Simulation summary

CCHCHC adsorbed on Rh(211) precovered with 5.6 O per nm² (1.07 nm² cell) was studied in rev-vdW-DF2 (remark: the layer rearranges into a higher form than its reference, and a lower one may exist; the search may have missed a lower arrangement of the layer), where its shortest adsorbate-to-substrate C–Rh bond distance equals 1.99 Å, its length of the longest C-C bond within the adsorbed species equals 1.45 Å and its d(C–H) in the adsorbate equals 1.09 Å.